Computed values

## α-quartz SiO2 (P3221)
BKS (force field) results
energy relative to the P41212 structure: -56.81 meV/atom

## F2Sn (P4_2/mnm)
DFT (PBE) results
remark: doubtful
energy relative to the P41212 structure: 79.95 meV/atom

## α-quartz GeO2 (P3_121)
r2SCAN meta-GGA results
remark: doubtful: it includes the strain energy of another functional's geometry
energy relative to the P41212 structure: -13.78 meV/atom

## CO2 (P3_121)
DFT (PBEsol) results
energy relative to the P41212 structure: 81.17 meV/atom